Computed values

Na3CdF6 in R3
functional: SevenNet-l3i5 (machine-learned potential)
volume: 15 Å³ per atom